Formula & Symmetry & Functional & Remark & Result & experiment \\
\hline
GaVO4 & Pmn21 & r²SCAN+U & - & net spin moment 0.00 μB/atom & - \\
CsTiMoO4(AsO4) & P3 & r²SCAN & - & compression modulus 18 GPa & - \\
ScZr2N3 & P4/nmm & r²SCAN & - & mass density 6.30 g/cm3; decomposition energy (negative if stable) 15 meV atom⁻¹; crystal binding energy relative to isolated atoms 7.00 eV per atom; density of states at the Fermi level 0.26 per eV per atom & - \\
Cs8KYZr3Sb4As4 & C2 & r²SCAN & - & mean atomic volume 43.8 Å^3/atom & - \\
Sr2ThSi2O8 & R-3m & r²SCAN+rVV10 & without LO-TO splitting & ω_max(Γ) 994 cm^-1 & - \\
Co2V2O7 (cobalt(II) pyrovanadate) & P2_1/c & r²SCAN+U & - & shear modulus μ 51 GPa; modulus of elasticity 132 GPa & - \\
zinc-blende beryllium monosulfide & - & r²SCAN+rVV10 & - & ΔHf -1.24 eV per atom & formation enthalpy = -56.1 kcal/mol (sphalerite, powder) \\
Sr2AlGeO6 & Fm-3m & r²SCAN & - & shear modulus μ 109 GPa; modulus of elasticity 272 GPa & - \\
CaYMgSi2 & Pnma & r²SCAN & - & mass density 3.09 g/cm3; decomposition energy (negative if stable) 61 meV atom⁻¹; crystal binding energy relative to isolated atoms 4.06 eV per atom; density of states at the Fermi level 0.36 per eV per atom & - \\
K2Fe(SeO3)2 & R-3m & HSE & - & frequency of the highest optical mode at Γ calculated with the HSE06 hybrid functional, neglecting LO–TO splitting 841 cm^-1; band strength A of the most intense infrared absorption with the HSE06 hybrid functional 1356 km/mol per formula unit; total IR intensity per unit volume (HSE06) 27.01 km/mol per Å³; HSE06 intensity of the strongest IR band as a share of the total IR intensity 30 %; position of the strongest IR peak (HSE06) 744 cm^-1 & - \\
Sr4PtAs2 & I-42d & HSE & - & calculated direct band gap 1.57 eV & - \\
ZrB12 (zirconium dodecaboride) & Fm-3m & r²SCAN & - & mass density 3.63 g/cm3; decomposition energy (negative if stable) 17 meV atom⁻¹; crystal binding energy relative to isolated atoms 6.38 eV per atom; density of states at the Fermi level 0.10 per eV per atom & density = 3.6 g/cm³ \\